Calculated properties

* gas-phase electron-impact dissociative ionization NbCl$_{5}$(PH$_{3}$) + e⁻ → Cl⁺ + NbCl$_{4}$(PH$_{3}$) + 2e⁻: PBE0-D3(BJ)//ωB97X-D3(BJ) (remark: not checked against measurements) thermochemical threshold E$_{th}$(0 K) 15.89 eV
* TaI$_{5}$* + H* → TaI$_{4}$* + HI* on Si-terminated TaSi$_{2}$(10$\bar{1}$2): harmonic transition-state theory on RPBE//rev-vdW-DF2 (remark: the barrier may be far too high, as the path may not begin at the reactant's lowest pose; only an estimate, as no saddle converged) common logarithm of the rate constant of the forward reaction in s⁻¹ per site, at 200 °C and unit coverages -10.3, common logarithm of the rate constant of the forward reaction in s⁻¹ per site, at 300 °C and unit coverages -6.1, common logarithm of the rate constant of the forward reaction in s⁻¹ per site, at 400 °C and unit coverages -3.2, base-10 logarithm of the per-site reverse rate constant in s⁻¹ at 300 °C and unit coverages -6.8
* Ru [P63/mmc], free-standing 0.23 nm thick (10-10) film, 2 atomic layers, both faces Ru-terminated and cut 0.78 Å above the next layer, 300 K, current along [1-210]: r²SCAN (remark: not checked against measurements; the relaxation wasn't fully converged; magnetic here, unlike the bulk, perhaps spuriously) conductance per unit width in the ballistic limit (Fermi energy shifted by -0.2 eV) 6.16 G₀/nm, conductance per unit width in the ballistic limit (Fermi energy shifted by -0.1 eV) 6.18 G₀/nm, conductance per unit width in the ballistic limit (Fermi energy shifted by +0.1 eV) 6.09 G₀/nm, conductance per unit width in the ballistic limit (Fermi energy shifted by +0.2 eV) 6.46 G₀/nm
* OH-terminated a-SiO$_{2}$ (rearranged) after substitution of Cl for 4.1 OH per nm², removal of one surface atom as SiCl4(g), 1.45 nm² cell: HSE06//r²SCAN+rVV10 (remark: not checked against measurements; a rebuilt layer, which a real surface needn't reach; an upper bound; one patch of a glass that a learned potential made) ΔE$_{removal}$ at the most favorable site found, with any ligands drawn from the surface 8.37 eV
* a-InGaZnO$_{4}$ at a low density of 4.75 g/cm³, O atom (bonded to 2 Ga and 1 Zn; 2.81 Å from the defect) at interstitial H (charge -1; as a hydroxyl; nearest metals Zn at 2.5 Å, In at 2.9 Å, Ga at 3.3 Å, Ga at 3.4 Å and Zn at 3.6 Å): r²SCAN (remark: not checked against measurements; a learned potential made the glass; it may ionize in a larger cell; metals trap two of the electrons, and in HSE06 such forms are almost never as stable as charge +1; without the cell's charged background, about 0.2 eV higher per unit of positive charge; with the core hole its sign may differ) initial-state O 1s binding energy relative to the average for oxygen in the defect-free film -0.16 eV, initial-state oxygen 1s core-electron binding energy minus that of the same atom without the defect -0.18 eV
* bare Rh(111) slab, surface Rh atom (bonded to H and 9 Rh, and to C of the adsorbate; 0.1 Å above the adsorbate-free surface's top heavy atom; one of 2 alike) beside intact adsorbed Ru(EtCp)2, coverage 1.01 per nm²: PBEsol ΔSCF on r²SCAN+rVV10 geometries (remark: its lab check passed, but had no case like this; partly dissociated, with a bond stretched by over 18%) Rh 3d5/2 BE (vs. E$_{F}$, one-point calibration to experiment) 306.93 eV, XPS chemical shift of Rh 3d5/2 from the substrate component -0.29 eV
* boron-doped wurtzite Al$_{0.67}$Sc$_{0.33}$N (8.33% of cation sites), stress-free, one quasi-random Al28Sc16B4N48 cell, single domain: r²SCAN+rVV10 (remark: not checked against measurements) stress-form piezoelectric constant (e33) 2.15 C m⁻², stress-form piezoelectric constant (e31) -0.80 C m⁻², stress-form piezoelectric constant (e15) -0.26 C m⁻², substrate-clamped piezoelectric coefficient (e$_{31}$,f) -2.17 C m⁻²
* gas-phase reaction SiMe3(NHMe) → SiHMe3 + HN=CH2: r²SCAN-D4//PBE0-D3(BJ) (remark: not checked against measurements) one-step enthalpy of the transition state relative to the reactants at 298 K 320.6 kJ/mol